First-principles data

Q: What does PBEsol+SOC give for a 2D form of monoclinic Ta$_{2}$CrS$_{6}$ in C2/m (1L)?
A: The magnetization M is 0.28 Bohr magnetons per atom.